optB86b-vdW predicts that Cr2Pd4AgAu (I4/mmm) (remark: doubtful: it includes the strain energy of another functional's geometry) has a formation energy per atom of 0.0 eV per atom.

PBEsol gives ZrPdGe (Pnma) a formation energy per atom of -1.0 eV per atom.

PBEsol predicts that monoclinic Li3Ag4Au4 (Cm) has a formation energy per atom of -0.3 eV per atom.

rev-vdW-DF2 gives cubic Ti6Al2C (Fm-3m) (remark: doubtful: it includes the strain energy of another functional's geometry) a formation energy per atom of -0.4 eV per atom.

r²SCAN+rVV10 predicts that orthorhombic LaFe2PN (Cmcm) has a formation energy per atom of -0.7 eV per atom.

HSE06 predicts that K2AgAuZrTe4 (C222) has a formation energy per atom of -0.9 eV per atom.

SOGGA11 predicts that tetragonal ordered Ba0.75Sr0.25Au2AlSn (I4mm) has a formation energy per atom of -0.7 eV per atom.

PBEsol gives monoclinic Ti3GaC (C2/m) a formation energy per atom of -0.7 eV per atom.

vdW-DF-C09 predicts that monoclinic ordered Hg0.5Zn0.5S0.5Te0.25Se0.25 (Cm) has a formation energy per atom of -0.4 eV per atom.

HSE06 predicts that orthorhombic Sr2ZnPBi (Cmc21) (remark: doubtful: it includes the strain energy of another functional's geometry) has a formation energy per atom of -0.9 eV per atom.

PET-OMat-S (machine-learned potential) predicts that tetragonal Nb5Cu (P4/mmm) has a formation energy per atom of 0.0 eV per atom.

r2SCAN predicts that CaYPt4Sn2 (P-6m2) has a formation energy per atom of -1.0 eV per atom.

TM predicts that RuAl2 (Fddd) has a formation energy per atom of -0.7 eV per atom.

r²SCAN+D3(BJ) predicts that orthorhombic MoVSe4 (Pmma) has a formation energy per atom of -0.7 eV per atom.

MS2 predicts that GaBAl3N5 (Cm) (remark: doubtful: it includes the strain energy of another functional's geometry) has a formation energy per atom of -1.0 eV per atom.

HSE06 gives monoclinic V2WSi5Ge (C2) a formation energy per atom of -0.4 eV per atom.